Compound, System, Method, Remark, Result
amorphous SiO2 with 4.1×10¹⁴ OH/cm², "reaction [CHO2]* + MoCl5 → Cl* + [CHO2]MoCl4 at a full inhibitor layer of HCOOH (bound by HCOOH + OH* → CHO2* + H2O; 4.1 per nm²), less one molecule per cell,, 1.45 nm² cell", optB88-vdW//r2SCAN+rVV10, not checked against measurements; a higher saddle may lie on the way; an unconfirmed saddle; one patch of a glass that a learned potential made; the slab has a lower form, transition-state energy (relative to the separated reactants) 0.02 eV; activation barrier (from the adsorbed state) 1.07 eV
bare Ru(0001), "reaction HfI4 → HfI3* + I* at a full inhibitor layer of 3-hexyne (bound by hexyne → C6H9* + ½ H2; 3.2 per nm²), less one molecule per cell,, 1.57 nm² cell", optB88-vdW//r2SCAN+rVV10, "not checked against measurements; from a constrained structure, not a true saddle; the inhibitors move aside, over an unknown barrier; the top may be a constrained point on the way into the layer", "transition-state energy (relative to the separated reactants) -0.20 eV; shift of the transition-state energy by the inhibitor (inhibited less uninhibited surface, each at its best site) 4.44 eV"
bare (110) face of tungsten, "reaction Hf(NMe2)4 → C8H23HfN4* + H* (by C-H scission; Hf(NMe2)4 = tetrakis(dimethylamido)hafnium) at a full inhibitor layer of methanesulfonic acid (bound by MeSO3H → CH3SO3* + ½ H2; 6.1 per nm²), less one molecule per cell,, 1.48 nm² cell", rev-vdW-DF2//r2SCAN+rVV10, "not checked against measurements; a lower path may exist; an unconfirmed saddle; the inhibitors move aside, over an unknown barrier", "transition-state energy (relative to the separated reactants) 1.15 eV; shift of the transition-state energy by the inhibitor (inhibited less uninhibited surface, each at its best site) 4.19 eV"
amorphous Si3N4 with surface densities of 4.3 NH2 and 4.3 NH per nm², "reaction N-H* + HfCp(NMe2)3 → N-Hf(C5H5)(NMe2)2* + HNMe2 (HfCp(NMe2)3 = (cyclopentadienyl)tris(dimethylamido)hafnium) at a full inhibitor layer of pivalic acid (bound by tBuCOOH + NH2* → C5H9O2* + NH3; 3.4 per nm²), less one molecule per cell,, 1.16 nm² cell", HSE06-D3(BJ)//r2SCAN+rVV10, "not checked against measurements; from a constrained structure, not a true saddle; its edge-sharing tetrahedra may be unusually reactive; one patch of a glass that a learned potential made; the slab has a lower form", "transition-state energy (relative to the separated reactants) 3.14 eV; activation barrier (from the adsorbed state) 4.01 eV; shift of the transition-state energy by the inhibitor (inhibited less uninhibited surface, each at its best site) 3.74 eV"